First-principles data

Na3TeF (Pm-3m), -2.4% biaxial strain in the (001) plane | r2SCAN+D3(BJ) | strain energy 6.655 meV per atom | average in-plane stress (σ<sub>xx</sub> + σ<sub>yy</sub>)/2 (tensile > 0) -2.241 GPa
O3 Sc2 (C2/m, no. 12) | r2SCAN+D3(BJ) | computed energy band gap 4.4 eV [experiment: O3 Sc2 (Ia-3): band gap = 6.0 eV (approximate)]
Ta1 W3 (R-3m, no. 166), on the lattice of W3Fe | HISS | computed energy band gap 0.0 eV
ScNiC2 (Amm2), on the lattice of LaNiC2 | DFT-HSE06 | DOS within ~0.2 eV of E<sub>F</sub> 0.241 states/eV per atom | average v<sub>F</sub> 5.058 10⁵ m/s
Cu1 Ga1 Sr1 (P6<sub>3</sub>/mmc, no. 194) | DFT-PBEsol | formation energy -0.2 eV per atom
TaInS2 (P-6m2), +2.4% uniaxial strain along [0001] | TPSS (remark: doubtful) | strain energy 4.605 meV per atom
Li1 Sb1 Sr1 (P-6m2, no. 187) | DFT-r2SCAN | harmonic mean of the directional hole effective masses 0.419 m_0
YTaAs (I4/mmm), +2.25% biaxial strain in the (001) plane, other dimensions held | r2SCAN+SOC | DOS within ~0.2 eV of E<sub>F</sub> 0.610 states/eV per atom | strain energy 19.15 meV per atom | average in-plane stress (σ<sub>xx</sub> + σ<sub>yy</sub>)/2 (tensile > 0) 6.309 GPa
Se2 V1 (P6<sub>3</sub>mc, no. 186) | r2SCAN+D3(BJ) (remark: doubtful) | formation energy -0.8 eV per atom
HfP2O6F2 (P-3m1) | HSE06+D3 | computed minimum direct band gap 6.740 eV
CsRb2MgCl5 (Immm) | PET-OMat-S (machine-learned potential) | lowest zone-center optical phonon frequency (negative if imaginary) 39.45 cm⁻¹
Nb1 Si6 Ti1 V1 (Fmm2, no. 42) | DFT-PBEsol | formation energy -0.5 eV per atom
ZnCdS2 (P4/mmm) | DFT-r2SCAN (remark: doubtful: the cell and its end members may not have kept one structure) | mixing energy relative to CdS and ZnS in the Fm-3m structure 58.98 meV per atom
Ti1 Zn1 Zr1 (I4mm, no. 107), on the lattice of ZrTiAg | WC | DOS within ~0.2 eV of E<sub>F</sub> 1.308 states/eV per atom | average v<sub>F</sub> 2.320 10⁵ m/s
Ba2 Li2 Se5 Zr1 (C2/m, no. 12) | BEEF-vdW | volume 27 Å³/atom
C3 Nb2 W1 (Cm, no. 8) | DFT-PBEsol | formation energy -0.2 eV per atom